First-principles data

We ran DFT-HSE06 on the germanium-lithium pair (GeAl–LiAl) in AlN (charge +1, spin 1, about C1 symmetry, nucleus: N with 3 Al at 1.89 to 1.92 Å and 1 Li at 2.17 Å, with the most spin) (remark: the ground state is unsure) and found that its ¹⁴N isotropic hyperfine coupling constant is 9.81 MHz, its nitrogen-14 anisotropic hyperfine parameter (A∥ − a)/2 is 17.8 MHz, its ¹⁴N nuclear quadrupole coupling constant is 5.77 MHz, its ηQ is 0.04, its integrated spin magnetization in the atom's Voronoi volume is 0.767 electrons and its atomic s spin population ρs (PAW sphere) is 0.017 electrons.
We ran DFT-HSE06 on the aluminum-beryllium pair (AlGa–BeGa) in GaN (charge 0, spin 1/2, about Cs symmetry, nucleus: N with 4 Ga at 1.95 Å, 2.99 Å from the atom with the most spin, mean of 2 alike) and found that its ¹⁴N isotropic hyperfine coupling constant is 3.75 MHz, its nitrogen-14 anisotropic hyperfine parameter (A∥ − a)/2 is 2.42 MHz, its ¹⁴N nuclear quadrupole coupling constant is 0.20 MHz, its ηQ is 0.21, its integrated spin magnetization in the atom's Voronoi volume is 0.042 electrons and its atomic s spin population ρs (PAW sphere) is 0.002 electrons.
We ran DD-PBE0 on HSE06 geometries on niobium at the silicon position (NbSi) in β-Si3N4 (space group P63/m) (charge -1, spin 1, about Cs symmetry, nucleus: N with 2 Si at 1.69 Å and 1 Nb at 2.13 Å, 2.13 Å from the atom with the most spin) and found that its ¹⁴N isotropic hyperfine coupling constant is -3.86 MHz, its nitrogen-14 anisotropic hyperfine parameter (A∥ − a)/2 is -0.33 MHz, its ¹⁴N nuclear quadrupole coupling constant is -1.53 MHz and its integrated spin magnetization in the atom's Voronoi volume is 0.068 electrons.
We ran PBEsol on HSE06 geometries on the aluminum-nitrogen pair (AlB–NB) in h-BN (space group P63/mmc) (at the measured lattice, charge +1, spin 1/2, about C1 symmetry, nucleus: N with 1 N at 1.38 Å and 2 B at 1.46 to 1.48 Å, 1.38 Å from the atom with the most spin) and found that its ¹⁴N isotropic hyperfine coupling constant is 0.81 MHz, its nitrogen-14 anisotropic hyperfine parameter (A∥ − a)/2 is 5.48 MHz, its ¹⁴N nuclear quadrupole coupling constant is 4.87 MHz and its integrated spin magnetization in the atom's Voronoi volume is 0.097 electrons.